1. HfSnS₂Se₂ [Pm, no. 6], 2D sheet, 2 layers: HSE06 (remark: doubtful: the gap is so narrow that the bands may be crossed or inverted) theoretical minimum direct energy gap 1.075 eV
2. (0001)-oriented beta-Si₃N₄ surface [P6₃/m, no. 176], 7.3 Å film: PW91 theoretical minimum direct energy gap 1.853 eV [experiment: bulk Si3N4 (γ, spinel, Fd-3m): band gap 5.05 eV]
3. (11-20)-oriented RbLaO₂ surface [R-3m, no. 166], 5.6 Å film: HSE06@PBE theoretical minimum direct energy gap 2.685 eV
4. Sc₂GaN₃ [P-3m1, no. 164]: HSE06 theoretical minimum direct energy gap 3.217 eV
5. MgAl2N2 [R-3m]: SCAN theoretical minimum direct energy gap 1.941 eV
6. (110)-oriented MgO surface [Fm-3m, no. 225], 8.9 Å film: LDA theoretical minimum direct energy gap 2.053 eV [experiment: bulk MgO (magnesia, Fm-3m): band gap 7.8 eV]
7. (110)-oriented ScYN₂ surface [P4/mmm, no. 123], 11.7 Å film: r2SCAN theoretical minimum direct energy gap 0.386 eV
8. (11-20)-oriented Pb₄S₂SeTe surface [R3m, no. 160], 4.4 Å film: r2SCAN0 theoretical minimum direct energy gap 2.992 eV